First-principles data

compound  symmetry  case  theory  remark  result
α-aluminum(III) oxide  -  C–Ca complex (C_Al–Ca_Al), most stable configuration of each charge state  r²SCAN  not checked against measurements  minimum eigenvalue of the elastic dipole tensor P(q = -2), electron chemical potential at the VBM (positive for a defect that expands the host) 7.8 eV; intermediate principal component of the defect elastic dipole in charge state -2, Fermi energy at the valence-band maximum, positive for a defect that expands the host 28.5 eV; most positive principal value of the elastic dipole tensor for charge state -2, Fermi level pinned at the VBM (positive for an expansive defect) 45.3 eV
hexagonal gallium mononitride  -  Li–Li complex (Li_Ga–Liᵢ), most stable configuration of each charge state  HSEsol  not checked against measurements  minimum eigenvalue of the elastic dipole tensor P(q = +1), electron chemical potential at the VBM (positive for a defect that expands the host) 5.2 eV; intermediate principal component of the defect elastic dipole in charge state +1, Fermi energy at the valence-band maximum, positive for a defect that expands the host 10.5 eV; most positive principal value of the elastic dipole tensor for charge state +1, Fermi level pinned at the VBM (positive for an expansive defect) 11.3 eV
α-quartz silicon(IV) oxide  -  N–Zr complex (N_O–Zr_Si), most stable configuration of each charge state  DD-r2SCAN  the pair may not be bound; the supercell may bias an open shell's anisotropy; not checked against measurements  lowest principal elastic dipole moment at charge 0 (positive sign: defect expands the lattice) -0.3 eV; P2 (q = 0), elastic dipole tensor eigenvalue with P1 ≤ P2 ≤ P3 (positive for expansion) 6.0 eV; highest principal component of the elastic dipole tensor, P_max (charge state 0, positive for expansion of the host) 12.1 eV
4H-carborundum  -  B–Ga complex (B_Si–Ga_Si), most stable configuration of each charge state  DD-r2SCAN  the pair may not be bound; not checked against measurements  minimum eigenvalue of the elastic dipole tensor P(q = -2), electron chemical potential at the VBM (positive for a defect that expands the host) -5.3 eV; intermediate principal component of the defect elastic dipole in charge state -2, Fermi energy at the valence-band maximum, positive for a defect that expands the host -4.2 eV; most positive principal value of the elastic dipole tensor for charge state -2, Fermi level pinned at the VBM (positive for an expansive defect) 3.6 eV
zinc-blende ZnS  F-43m  Ag on Zn's site next to Al on Zn's site, in its lowest form at each charge  HSE06  not checked against measurements  lowest principal elastic dipole moment at charge 0 (positive sign: defect expands the lattice) 3.2 eV; P2 (q = 0), elastic dipole tensor eigenvalue with P1 ≤ P2 ≤ P3 (positive for expansion) 3.4 eV; highest principal component of the elastic dipole tensor, P_max (charge state 0, positive for expansion of the host) 3.6 eV
monoclinic HfO2  P21/c  Ba on Hf's site next to Sr on Hf's site, in its lowest form at each charge  r²SCAN  the pair may not be bound; not checked against measurements  minimum eigenvalue of the elastic dipole tensor P(q = -4), electron chemical potential at the VBM (positive for a defect that expands the host) 14.0 eV; intermediate principal component of the defect elastic dipole in charge state -4, Fermi energy at the valence-band maximum, positive for a defect that expands the host 41.3 eV; most positive principal value of the elastic dipole tensor for charge state -4, Fermi level pinned at the VBM (positive for an expansive defect) 44.2 eV
rhombohedral lanthanum aluminium oxide  -  Ni replacing Al (Ni_Al), most stable configuration of each charge state  DD-r2SCAN  rough, as the host's stress is far from linear; the supercell may bias an open shell's anisotropy; not checked against measurements  minimum eigenvalue of the elastic dipole tensor P(q = -1), electron chemical potential at the VBM (positive for a defect that expands the host) 8.8 eV; intermediate principal component of the defect elastic dipole in charge state -1, Fermi energy at the valence-band maximum, positive for a defect that expands the host 10.2 eV; most positive principal value of the elastic dipole tensor for charge state -1, Fermi level pinned at the VBM (positive for an expansive defect) 10.2 eV
monoclinic gallium sesquioxide  -  Be–S complex (Be_Ga–S_O), most stable configuration of each charge state  HSE06  not checked against measurements  minimum eigenvalue of the elastic dipole tensor P(q = -1), electron chemical potential at the VBM (positive for a defect that expands the host) 0.1 eV; intermediate principal component of the defect elastic dipole in charge state -1, Fermi energy at the valence-band maximum, positive for a defect that expands the host 0.2 eV; most positive principal value of the elastic dipole tensor for charge state -1, Fermi level pinned at the VBM (positive for an expansive defect) 10.6 eV
cubic Y2O3  Ia-3  interstitial Ti, in the lowest form on its migration path  HSE06  depends on the cell's size; not checked against measurements  minimum eigenvalue of the elastic dipole tensor P(q = +4), electron chemical potential at the VBM (positive for a defect that expands the host) 20.3 eV; intermediate principal component of the defect elastic dipole in charge state +4, Fermi energy at the valence-band maximum, positive for a defect that expands the host 20.3 eV; most positive principal value of the elastic dipole tensor for charge state +4, Fermi level pinned at the VBM (positive for an expansive defect) 22.2 eV
diamond-cubic germanium  Fd-3m  Al–vacancy pair (Al_Ge–V_Ge), most stable configuration of each charge state  r²SCAN  -  minimum eigenvalue of the elastic dipole tensor P(q = -3), electron chemical potential at the VBM (positive for a defect that expands the host) -25.9 eV; intermediate principal component of the defect elastic dipole in charge state -3, Fermi energy at the valence-band maximum, positive for a defect that expands the host -4.0 eV; most positive principal value of the elastic dipole tensor for charge state -3, Fermi level pinned at the VBM (positive for an expansive defect) -4.0 eV
monoclinic zirconium(IV) oxide  -  F–La complex (F_O–La_Zr), most stable configuration of each charge state  DD-r2SCAN  not checked against measurements  lowest principal elastic dipole moment at charge 0 (positive sign: defect expands the lattice) 12.8 eV; P2 (q = 0), elastic dipole tensor eigenvalue with P1 ≤ P2 ≤ P3 (positive for expansion) 20.6 eV; highest principal component of the elastic dipole tensor, P_max (charge state 0, positive for expansion of the host) 22.4 eV
zincblende boron nitride  -  Be–Be complex (Be_B–Be_B), most stable configuration of each charge state  r²SCAN  the pair may not be bound; not checked against measurements  minimum eigenvalue of the elastic dipole tensor P(q = -2), electron chemical potential at the VBM (positive for a defect that expands the host) 13.0 eV; intermediate principal component of the defect elastic dipole in charge state -2, Fermi energy at the valence-band maximum, positive for a defect that expands the host 14.4 eV; most positive principal value of the elastic dipole tensor for charge state -2, Fermi level pinned at the VBM (positive for an expansive defect) 15.3 eV
w-aluminium nitride  -  Be–Mg complex (Be_Al–Mg_Al), most stable configuration of each charge state  HSE06  not checked against measurements  minimum eigenvalue of the elastic dipole tensor P(q = -1), electron chemical potential at the VBM (positive for a defect that expands the host) -7.2 eV; intermediate principal component of the defect elastic dipole in charge state -1, Fermi energy at the valence-band maximum, positive for a defect that expands the host 6.1 eV; most positive principal value of the elastic dipole tensor for charge state -1, Fermi level pinned at the VBM (positive for an expansive defect) 6.7 eV